formula, space group, theory, remark, excess enthalpy over a mechanical mixture of Cmmm Pd3Ag and Cmmm Pt3Ag [meV atom⁻¹]
Pd3Pt3Ag2, C2/m, optB88-vdW, doubtful: it includes the strain energy of another functional's geometry, -9.960